Computed values

At the DFT (r2SCAN) level, RbSiHF$_6$ in No. 1 shows a mean atomic volume of 13.4 Å³/atom. At the DFT (r2SCAN) level, ThW$_2$O$_8$ in No. 164 shows a calculated bandgap energy of 4.89 eV. According to DFT (r2SCAN), KNa$_2$AgO$_2$ in No. 58 has a relative coherence contribution to the lattice thermal conductivity at room temperature (r2SCAN) of 8 %, a κ$_L$,max/κ$_L$,min at room temperature (r2SCAN, BTE) of 1.28, a lattice contribution to the thermal conductivity along the least conducting axis at room temperature, calculated by solving the BTE with the r²SCAN functional of 2.30 W/(m K), a lattice thermal conductivity along the most conductive direction at room temperature (BTE, r2SCAN) of 2.95 W/(m K), a cutoff MFP giving half of the total lattice thermal conductivity at room temperature by the BTE with the r2SCAN meta-GGA of 12.9 nm and a Tr(κ$_L$)/3 of the isotopically pure material at room temperature (BTE, r2SCAN functional) of 2.72 W/(m K). At the r2SCAN+rVV10 level, LaGe in No. 62 shows a net transport spin polarization along the majority-spin direction of 9 %, a root mean square Fermi velocity of 3.57 10⁵ m/s, a minimum plasma frequency over all directions of 2.50 eV, an electron mean free path–resistivity product λρ_0 of 20.8 10⁻¹⁶ Ω m², a product of bulk resistivity and mean free path along the most favourable axis of 13.7 10⁻¹⁶ Ω m² and a ρ$_{0λ}$ along the worst transport axis of 29.8 10⁻¹⁶ Ω m². At the r2SCAN+rVV10 level, ZnZr(BO$_3$)$_2$ in No. 148 shows a mean atomic volume of 9.8 Å³/atom. At the PBE, for the best-conducting or the mean polarisation level, Na$_4$TlSe in No. 63 (wavelength: 633, thickness: 10) shows a lowest plasmon energy (best-conducting or mean polarization) of 1.73 eV. According to DFT (r2SCAN), Ta$_2$TcRu in No. 225 has a mean atomic volume of 15.8 Å³/atom. According to DFT (r2SCAN), delta′-LiAl3 in Pm-3m has a mean atomic volume of 16.0 Å³/atom. At the r2SCAN+rVV10 level, In$_3$AsSe$_3$ in No. 8 shows a largest principal effective mass of holes of 3.17 m0, a separation ΔE between the top valence band and the next lower band at the hole band edge of 0.52 eV, a minimum CB to CB+1 separation ΔE$_{min}$ around the CBM of 1.32 eV and a minimum VB1–VB2 splitting over states near the VBM of 0.22 eV. At the DFT (r2SCAN) level, Cu$_2$SiSe$_3$ in No. 9 shows an electronic dielectric constant of 10.25. According to r2SCAN+rVV10, BaI$_4$ in No. 8 has a theoretical density of 4.77 g/cc and a crystal binding energy relative to isolated atoms of 2.83 eV/atom. At the time-dependent LDA level, HfTaN2 in P63/mmc shows an energy loss at the strongest EEL peak by time-dependent density functional theory of 25.3 eV. According to r2SCAN+rVV10, Cd$_2$SnSe$_4$ in No. 82 has a Fröhlich α$_e$ of 0.43, a Fröhlich polaron binding energy for electrons of 9.5 meV, a Fröhlich polaron coupling constant α$_h$ of valence-band holes of 0.91, a binding energy of the large hole polaron of 20.3 meV, a mode-averaged longitudinal polar-optical phonon energy of 22 meV and a static relative permittivity ε$_s$ entering the polaron model of 10.5. At the DFT (r2SCAN) level, MoNiP in No. 189 shows a calculated bandgap energy of 0.00 eV. When it is measured, the band gap is 0 eV (Fe2P type, a metal, no gap). At the r2SCAN+rVV10 level, HeCs2PdI6 in Fm-3m shows an enthalpy of formation of -0.83 eV/atom. At the DFT (r2SCAN) level, Li$_2$NiCuP$_2$ in No. 115 shows a magnetization M of 0.00 μB/atom. According to r2SCAN+rVV10, Ni$_3$CdIn$_2$ in No. 191 has a magnetization M of 0.00 μB/atom. At the DFT (r2SCAN) level, cubic K$_2$Sn$_2$O$_3$ shows an enthalpy of formation of -1.59 eV/atom. At the DFT (r2SCAN) level, Li$_3$Au$_2$Tl in No. 123 shows an enthalpy of formation of -0.43 eV/atom. At the hybrid DFT (HSE06) level, Bi$_3$O$_2$S$_2$Cl in No. 107 shows a calculated direct gap E$_g$^dir of 1.25 eV. At the hybrid DFT (HSE06) level, TlNbO$_3$ in No. 160 shows a calculated direct gap E$_g$^dir of 2.26 eV. According to r2SCAN+D4, LaO(IO$_3$) in No. 9 has an enthalpy of formation of -1.87 eV/atom. At the r2SCAN+rVV10 level, CsInTe$_2$ in No. 119 shows an enthalpy of formation of -0.88 eV/atom. At the r2SCAN with independent particles and HSE06's gap level, NbOBr$_2$ in No. 5 (gap: HSE06, wavelength: 589, thickness: 500) shows a high-frequency dielectric constant ε$_∞$ in the independent-particle approximation of 5.69.